Relaxed structures from a DFT study of interstitial O near the interface of SiO2 on the polar faces of GaN

They can include metastable forms and reference structures, such as a clean host or a free molecule. Learned potentials proposed many of the starting structures, and made any amorphous part.

A periodic cell (Ga79H6N75O74Si33), relaxed in HSE06:
267
Lattice="11.4786 0 0 -0.4415 11.4701 0 0.483 -0.349 25.1699" pbc="T T T"
N 2.334 8.855 0.424
N 8.494 7.205 0.495
N 4.627 11.121 0.59
N 9.416 4.188 0.689
N 6.282 4.886 0.73
N 3.256 5.74 0.698
N 0.152 6.485 0.706
N 5.444 8.02 0.671
N 1.925 0.471 0.837
N 1.042 3.472 0.831
N 10.743 9.573 0.816
N 7.754 10.362 0.843
N 10.346 1.192 0.893
N 7.23 1.93 0.885
N 4.146 2.724 0.946
Ga 8.048 5.437 1.246
Ga 1.914 7.071 1.246
Ga 10.29 7.743 1.235
Ga 4.105 9.356 1.199
Ga 3.753 0.887 1.339
Ga 11.159 4.745 1.345
Ga 5.03 6.21 1.348
Ga 7.233 8.554 1.301
Ga 1.063 10.098 1.302
Ga 6.789 0.118 1.373
Ga 9.012 2.435 1.417
Ga 2.796 3.999 1.407
Ga 0.595 1.709 1.484
Ga 5.912 3.191 1.504
Ga 9.488 10.896 1.485
N 8.099 5.501 3.243
N 1.932 7.056 3.226
N 10.289 7.784 3.225
N 4.125 9.325 3.197
N 6.786 0.122 3.33
N 3.713 0.89 3.314
N 2.799 3.981 3.338
N 11.187 4.729 3.303
N 5.021 6.262 3.29
N 7.226 8.543 3.256
N 1.058 10.076 3.264
N 0.616 1.682 3.405
N 8.99 2.44 3.369
N 5.903 3.194 3.419
N 9.452 10.852 3.408
Ga 1.946 0.382 3.949
Ga 9.42 4.238 3.931
Ga 6.348 5.001 3.945
Ga 3.244 5.773 3.914
Ga 0.158 6.53 3.88
Ga 8.545 7.276 3.902
Ga 5.449 8.06 3.891
Ga 2.386 8.823 3.911
Ga 10.78 9.549 3.93
Ga 4.579 11.082 3.947
Ga 10.325 1.175 4.014
Ga 7.229 1.899 3.982
Ga 4.111 2.681 3.97
Ga 1.039 3.477 3.979
Ga 7.669 10.32 3.958
N 1.929 0.384 5.9
N 7.221 1.908 5.912
N 4.105 2.689 5.912
N 1.04 3.463 5.91
N 9.424 4.238 5.892
N 6.351 5.004 5.907
N 3.256 5.761 5.853
N 0.166 6.527 5.852
N 8.549 7.292 5.876
N 5.467 8.061 5.856
N 2.394 8.832 5.871
N 10.787 9.564 5.882
N 7.672 10.321 5.916
N 4.585 11.089 5.909
N 10.322 1.169 5.962
Ga 3.687 0.89 6.537
Ga 8.97 2.449 6.527
Ga 5.888 3.192 6.493
Ga 2.795 3.995 6.539
Ga 11.204 4.737 6.508
Ga 8.118 5.516 6.457
Ga 5.004 6.289 6.506
Ga 1.948 7.044 6.481
Ga 10.321 7.799 6.513
Ga 9.452 10.822 6.533
Ga 6.793 0.131 6.561
Ga 0.634 1.676 6.557
Ga 7.217 8.549 6.556
Ga 4.156 9.309 6.564
Ga 1.059 10.083 6.556
N 5.874 3.199 8.415
N 11.197 4.725 8.449
O 8.163 5.533 8.439
N 5.014 6.281 8.438
N 1.971 7.053 8.405
N 6.806 0.145 8.516
N 3.68 0.886 8.481
N 0.641 1.675 8.514
N 8.94 2.473 8.458
N 2.774 4.01 8.479
N 10.312 7.8 8.462
N 7.233 8.532 8.525
N 4.186 9.295 8.535
N 1.06 10.092 8.526
N 9.469 10.813 8.482
Ga 10.301 1.176 9.011
Ga 0.213 6.529 8.99
Ga 4.096 2.708 9.057
Ga 9.487 4.178 9.145
Ga 6.256 4.962 9.074
Ga 2.386 8.801 9.129
Ga 4.585 11.118 9.114
Ga 1.946 0.394 9.213
Ga 7.175 1.968 9.159
Ga 1.043 3.463 9.185
Ga 3.259 5.783 9.16
Ga 8.588 7.359 9.215
Ga 5.501 7.977 9.239
Ga 10.799 9.558 9.195
Ga 7.705 10.344 9.16
N 6.703 5.123 10.815
N 10.261 1.203 10.885
N 4.022 2.696 10.925
N 0.273 6.544 10.851
N 9.525 4.202 11.049
N 7.135 1.967 11.101
N 3.239 5.804 11.068
N 2.42 8.827 11.073
N 7.778 10.366 11.101
N 4.569 11.138 11.084
N 0.993 3.435 11.205
N 8.648 7.353 11.151
N 10.85 9.524 11.221
N 1.943 0.4 11.265
N 5.519 8.023 11.251
Ga 4.184 9.333 11.48
Ga 11.232 4.863 11.627
Ga 6.832 0.152 11.684
Ga 3.752 1.006 11.722
Ga 0.471 1.594 11.672
Ga 8.938 2.446 11.662
Ga 8.233 5.513 11.711
Ga 10.453 7.65 11.67
Ga 9.572 10.922 11.669
Ga 2.833 4.01 11.753
Ga 1.938 7.03 11.758
Ga 5.683 3.021 11.913
Ga 7.31 8.606 11.877
Ga 1.139 10.045 11.912
N 5.904 4.832 12.011
Ga 4.82 6.315 12.182
O 10.744 6.061 13.085
O 10.952 0.325 13.179
O 4.771 1.901 13.261
H 2.879 4 13.288
H 1.725 6.991 13.273
O 8.953 2.002 13.416
O 6.203 11.27 13.416
O 8.295 5.349 13.498
O 7.463 8.941 13.663
O 1.464 9.738 13.66
O 4.535 6.835 13.911
Si 9.819 0.93 14.243
Si 9.677 5.6 14.244
Si 7.083 10.344 14.384
O 8.482 11.139 14.742
Si 4.879 2.334 14.849
O 5.969 3.556 14.911
O 10.159 4.261 14.984
Si 2.254 9.518 15.033
O 3.578 10.468 14.963
Si 3.729 6.755 15.293
O 9.608 6.823 15.302
O 2.714 8.006 15.349
O 3.435 2.822 15.372
O 2.814 5.403 15.357
O 10.559 1.675 15.467
O 6.115 10.197 15.69
O 5.371 1.111 15.762
O 0.951 3.468 15.758
Si 10.859 3.19 15.961
Si 2.467 3.961 15.986
O 7.308 5.812 15.988
Si 4.731 10.985 15.981
Si 6.703 4.291 16.162
O 1.373 9.945 16.303
Si 8.464 6.897 16.43
O 7.839 3.291 16.718
O 4.666 6.807 16.659
O 8.12 8.464 16.699
O 10.373 9.89 16.87
O 5.561 4.447 17.302
O 10.285 3.321 17.486
Si 8.916 9.622 17.519
Si 0.377 9.699 17.52
O 4.23 10.743 17.5
O 2.629 4.06 17.566
O 7.963 10.912 17.715
Si 5.204 5.911 17.914
O 9.05 6.393 17.852
Si 8.756 3.174 18.054
O 0.532 8.233 18.234
O 0.725 10.858 18.606
O 6.554 6.393 18.717
O 8.516 1.781 18.814
Si 4.799 -0.171 19.014
Si 7.912 0.3 19.01
Si 2.687 4.838 18.958
O 4.034 5.743 19.013
O 9.332 9.213 19.038
O 8.298 4.316 19.12
O 1.409 5.82 19.137
Si 8.086 5.923 19.067
O 6.325 0.32 19.186
O 3.87 1.146 19.239
Si 0.957 7.329 19.52
O 2.761 3.634 20.015
O 3.948 10.073 20.012
Si 1.09 -0.147 20.154
O 2.245 8.024 20.2
Si 3.063 2.08 20.308
O 1.598 1.365 20.418
O 8.578 6.591 20.444
Si 9.35 10.11 20.394
O 8.056 11.066 20.355
O 11.19 7.188 20.573
O 10.595 11.116 20.607
Si 2.813 9.351 20.924
O 1.582 10.385 21.07
Si 9.74 7.363 21.26
O 9.393 8.931 21.482
O 3.997 2.18 21.623
O 5.378 0.041 22.333
O 3.239 8.902 22.433
Si 4.858 1.482 22.778
O 9.672 6.752 22.789
O 5.749 8.959 23.393
O 6.067 2.252 23.544
O 4.961 4.492 23.484
O 11.091 4.599 23.531
O 2.366 5.05 23.545
O 1.141 7.651 23.52
O 9.82 2.232 23.61
O 8.401 4.418 23.631
O 7.002 6.56 23.64
O 1.149 1.178 23.731
O 7.824 -0.256 23.805
O 4.306 6.92 23.794
Si 2.318 8.695 23.768
O 9.941 10.64 23.829
Ga 5.637 10.699 23.764
O 3.722 1.054 23.925
Ga 6.637 4.009 23.942
Ga 0.8 5.897 23.913
Si 8.557 7.04 23.923
O 8.335 8.626 23.85
O 1.697 10.202 23.871
Si 9.829 3.77 24.035
Ga 10.884 0.884 24.085
Si 3.814 5.391 24.072
Si 5.769 7.561 24.071
Si 2.35 0.282 24.249
Si 8.477 10.161 24.246
H 7.685 1.544 25.031
H 1.528 3.063 24.98
H 11.168 9.349 24.972
H 4.71 2.387 25.102

A periodic cell (Ga79H6N75O73Si33), relaxed in r2SCAN:
266
Lattice="11.4786 0 0 -0.4415 11.4701 0 0.483 -0.349 25.1699" pbc="T T T"
N 2.323 8.849 0.414
N 8.485 7.195 0.494
N 4.617 11.114 0.58
N 9.405 4.18 0.683
N 6.273 4.88 0.727
N 3.245 5.735 0.696
N 0.138 6.479 0.701
N 5.436 8.012 0.666
N 1.912 0.466 0.829
N 1.028 3.467 0.825
N 10.731 9.563 0.815
N 7.746 10.356 0.834
N 10.336 1.185 0.889
N 7.221 1.924 0.882
N 4.136 2.72 0.944
Ga 8.039 5.429 1.249
Ga 1.901 7.064 1.243
Ga 10.276 7.734 1.241
Ga 4.094 9.348 1.193
Ga 3.742 0.88 1.331
Ga 11.145 4.739 1.346
Ga 7.226 8.546 1.304
Ga 1.052 10.092 1.299
Ga 6.779 0.11 1.368
Ga 9.002 2.43 1.42
Ga 2.784 3.993 1.404
Ga 5.022 6.202 1.35
Ga 0.585 1.704 1.483
Ga 5.904 3.186 1.506
Ga 9.478 10.889 1.485
N 8.088 5.493 3.24
N 1.92 7.049 3.224
N 10.273 7.774 3.233
N 4.115 9.318 3.193
N 6.777 0.113 3.326
N 3.702 0.883 3.308
N 2.785 3.974 3.335
N 11.17 4.723 3.306
N 5.013 6.253 3.295
N 7.221 8.532 3.261
N 1.045 10.069 3.262
N 0.606 1.676 3.404
N 8.98 2.438 3.373
N 5.894 3.188 3.423
N 9.442 10.846 3.409
Ga 1.935 0.375 3.949
Ga 9.4 4.239 3.948
Ga 3.232 5.766 3.91
Ga 0.146 6.523 3.885
Ga 8.531 7.255 3.924
Ga 5.439 8.055 3.891
Ga 2.375 8.816 3.91
Ga 10.768 9.54 3.933
Ga 4.569 11.076 3.945
Ga 10.314 1.17 4.017
Ga 7.22 1.89 3.983
Ga 4.098 2.675 3.967
Ga 1.024 3.472 3.98
Ga 6.349 4.996 3.959
Ga 7.661 10.31 3.961
N 3.24 5.754 5.85
N 1.917 0.377 5.902
N 7.212 1.897 5.914
N 4.087 2.681 5.909
N 1.025 3.458 5.912
N 9.403 4.241 5.909
N 6.343 4.995 5.921
N 0.155 6.521 5.857
N 8.534 7.263 5.901
N 5.459 8.057 5.856
N 2.384 8.827 5.872
N 10.775 9.555 5.888
N 7.665 10.31 5.92
N 4.576 11.084 5.909
N 10.311 1.163 5.965
Ga 3.676 0.883 6.539
Ga 8.961 2.447 6.532
Ga 5.872 3.177 6.486
Ga 2.78 3.989 6.539
Ga 11.187 4.733 6.516
Ga 4.989 6.284 6.497
Ga 1.937 7.038 6.484
Ga 10.305 7.789 6.521
Ga 9.443 10.816 6.539
Ga 6.786 0.121 6.564
Ga 0.623 1.67 6.559
Ga 8.102 5.5 6.615
Ga 7.212 8.535 6.562
Ga 4.148 9.304 6.565
Ga 1.048 10.076 6.559
N 5.853 3.178 8.41
N 4.996 6.28 8.43
N 1.967 7.049 8.409
N 6.803 0.137 8.521
N 3.673 0.881 8.485
N 0.636 1.671 8.518
N 8.936 2.475 8.465
N 2.757 4.005 8.481
N 11.183 4.724 8.458
N 10.307 7.799 8.473
N 7.232 8.527 8.534
N 4.183 9.292 8.537
N 1.056 10.086 8.534
N 9.465 10.815 8.489
Ga 10.297 1.181 9.02
Ga 6.289 4.963 8.979
Ga 0.208 6.527 8.997
Ga 4.079 2.705 9.06
Ga 9.432 4.221 9.136
Ga 2.385 8.796 9.133
Ga 4.581 11.115 9.118
Ga 1.94 0.391 9.219
Ga 7.172 1.964 9.154
Ga 1.026 3.458 9.194
Ga 3.251 5.774 9.164
Ga 8.577 7.326 9.225
Ga 5.5 7.971 9.235
Ga 10.792 9.558 9.204
Ga 7.706 10.34 9.171
N 6.795 5.155 10.71
N 10.264 1.2 10.895
N 4.021 2.701 10.931
N 0.285 6.546 10.86
N 7.145 1.968 11.097
N 9.54 4.199 11.057
N 3.241 5.798 11.073
N 2.426 8.823 11.08
N 7.78 10.367 11.114
N 4.575 11.142 11.092
N 1.002 3.431 11.218
N 8.663 7.364 11.175
N 5.526 8.024 11.249
N 10.859 9.53 11.231
N 1.949 0.403 11.275
Ga 4.19 9.335 11.491
Ga 11.245 4.862 11.633
Ga 6.837 0.157 11.695
Ga 3.759 1.009 11.733
Ga 0.472 1.589 11.696
Ga 8.947 2.446 11.667
Ga 8.267 5.52 11.721
Ga 10.471 7.657 11.685
Ga 9.576 10.921 11.683
Ga 2.831 4.007 11.768
Ga 1.946 7.029 11.773
Ga 5.699 3.033 11.881
N 5.958 4.856 11.89
Ga 7.315 8.608 11.889
Ga 1.148 10.048 11.914
Ga 4.839 6.317 12.144
O 10.755 6.054 13.096
O 10.964 0.329 13.198
O 4.807 1.925 13.254
H 2.901 4.013 13.297
H 1.747 6.988 13.284
O 8.946 1.999 13.426
O 6.207 11.27 13.429
O 8.291 5.347 13.51
O 7.461 8.927 13.681
O 1.461 9.743 13.664
O 4.591 6.763 13.897
Si 9.82 0.931 14.257
Si 9.682 5.601 14.253
Si 7.087 10.337 14.399
Si 4.913 2.357 14.844
O 8.489 11.131 14.756
O 5.995 3.59 14.89
O 3.582 10.524 14.945
O 10.159 4.26 14.995
Si 2.282 9.536 15.023
Si 3.77 6.75 15.277
O 9.629 6.838 15.298
O 2.79 8.031 15.303
O 3.465 2.834 15.374
O 2.822 5.418 15.371
O 10.558 1.676 15.485
O 0.967 3.468 15.746
O 6.114 10.196 15.703
O 5.418 1.138 15.762
Si 10.874 3.194 15.968
Si 2.483 3.967 15.987
O 7.331 5.832 15.991
Si 4.74 11.013 15.978
Si 6.729 4.309 16.155
O 1.407 9.932 16.309
Si 8.486 6.922 16.429
O 4.7 6.818 16.646
O 7.862 3.299 16.707
O 8.136 8.491 16.684
O 10.393 9.919 16.867
O 5.581 4.453 17.297
O 10.309 3.336 17.497
Si 8.932 9.646 17.512
Si 0.397 9.71 17.521
O 4.219 10.769 17.491
O 2.638 4.052 17.571
O 7.974 10.936 17.706
Si 5.223 5.921 17.909
O 9.074 6.427 17.856
Si 8.772 3.188 18.053
O 0.531 8.241 18.233
O 0.752 10.868 18.61
O 6.57 6.413 18.713
O 8.529 1.798 18.821
Si 4.797 -0.148 19.008
Si 7.917 0.316 19.009
Si 2.697 4.851 18.956
O 4.045 5.758 19
O 9.339 9.224 19.033
O 8.31 4.337 19.111
O 1.418 5.833 19.129
Si 8.104 5.947 19.066
O 6.326 0.343 19.174
O 3.867 1.171 19.232
Si 0.965 7.341 19.521
O 2.772 3.659 20.029
O 3.95 10.093 20.008
Si 1.097 -0.13 20.158
O 2.253 8.043 20.198
Si 3.064 2.099 20.312
O 1.596 1.387 20.418
Si 9.353 10.12 20.395
O 8.052 11.071 20.354
O 8.586 6.606 20.451
O 11.203 7.197 20.58
O 10.597 11.133 20.6
Si 2.82 9.371 20.927
O 1.589 10.408 21.086
Si 9.753 7.373 21.271
O 9.405 8.943 21.487
O 4.002 2.184 21.626
O 5.372 0.027 22.315
O 3.244 8.913 22.437
Si 4.86 1.47 22.776
O 9.687 6.749 22.796
O 5.75 8.949 23.379
O 6.078 2.229 23.545
O 4.941 4.457 23.489
O 11.088 4.578 23.521
O 2.349 5.04 23.541
O 1.13 7.644 23.496
O 9.798 2.215 23.603
O 8.392 4.41 23.617
O 6.998 6.547 23.632
O 1.139 1.181 23.712
O 7.818 -0.262 23.786
O 4.303 6.901 23.778
O 8.333 8.616 23.841
Si 2.304 8.693 23.759
O 9.94 10.631 23.813
Ga 5.628 10.689 23.756
O 3.717 1.039 23.918
Ga 6.63 3.997 23.942
Ga 0.781 5.891 23.908
Si 8.556 7.03 23.921
O 1.667 10.195 23.864
Si 9.818 3.756 24.028
Ga 10.876 0.877 24.082
Si 3.801 5.376 24.068
Si 5.763 7.55 24.062
Si 2.336 0.277 24.238
Si 8.472 10.154 24.233
H 7.676 1.543 25.025
H 1.513 3.062 24.972
H 11.155 9.335 24.968
H 4.703 2.391 25.098
